Computed values

Calculations on Ba3MgO (space group Pm-3m) with hybrid DFT (HSE06) yield a density of states within about 0.2 eV of the Fermi level of 0.693 states/eV per atom. Calculations on FePtNi (space group I4mm) with MACE-MPA-0 (machine-learned potential) yield an elastic constant C44 of 111.3 GPa, a Poisson's ratio (Hill average) of 0.321, a longitudinal speed of sound in a polycrystal of 4.921 km/s, a transverse speed of sound in a polycrystal of 2.527 km/s and an elastic Debye temperature of 357.9 K. With DFT-PBEsol, we obtain for HfMoNiSi$_{2}$ (space group I$\bar{4}$m2, tetragonal) a volume of 14.8 Å³/atom. Calculations on RbSnInBr4Cl2 (space group C2) (-0.8% biaxial strain in the (001) plane) with DFT (r2SCAN) yield a calculated band gap of 2.49 eV. Calculations on AuBr (space group Cmme) with DFT (LDA) (remark: without LO-TO splitting) yield a top optical phonon of 242 cm-1. With PET-OMAD-S (machine-learned potential), we obtain for In$_{2}$PAs (space group I$\bar{4}$2d, tetragonal) an elastic constant C44 of 38.97 GPa, a Poisson's ratio (Hill average) of 0.292, a Vickers hardness (empirical estimate) of 4.325 GPa, a longitudinal speed of sound in a polycrystal of 4.331 km/s, a transverse speed of sound in a polycrystal of 2.346 km/s and an elastic Debye temperature of 260.6 K. With DD-r²SCANH, we obtain for BaZnTe2O7 (space group Ama2) (-3% biaxial strain in the (001) plane, other dimensions held) a calculated band gap of 4.85 eV. Calculations on SrMg$_{2}$Bi$_{2}$ (space group I4/mmm, tetragonal) (biaxially strained by -2% in the (001) plane) with hybrid DFT (HSE06) yield a volume of 30.1 Å³/atom. With PET-OMAD-S (machine-learned potential), we obtain for SrCaAuBi (space group F-43m) a longitudinal speed of sound in a polycrystal of 2.971 km/s, a transverse speed of sound in a polycrystal of 1.602 km/s and an elastic Debye temperature of 175.0 K. With optB88-vdW, we obtain for VTaP2 (space group Imm2) a calculated band gap of 0.00 eV. Calculations on gamma-TiAl (space group P4/mmm) with WC+SOC yield a density of states within about 0.2 eV of the Fermi level of 0.919 states/eV per atom and a mean Fermi velocity of 3.658 10⁵ m/s. Calculations on ScNbO4 (space group F-43m) with r²SCAN+D3(BJ)-ATM yield a lowest optical phonon at the zone centre (negative if imaginary) of 32.60 cm⁻¹, a mean electronic relative permittivity of 2.415, a long-wavelength refractive index (mean over directions) of 1.554 and a birefringence (extraordinary less ordinary index) of 0.000. With DFT (r2SCAN), we obtain for Cs3AgAuCl2Br3 (space group I4mm) an energy of formation of -1.42 eV/atom. Calculations on TaRhPt (space group Imm2, orthorhombic) with DFT-PBEsol yield a bulk modulus of 274 GPa. Calculations on Mg$_{3}$BeH$_{4}$F$_{4}$ (space group C2, monoclinic) with DFT-PBEsol yield a volume of 18.8 Å³/atom. Calculations on ZrNbMo2Ge2 (space group P4mm) with HSEsol yield a volume of 16.4 Å³/atom.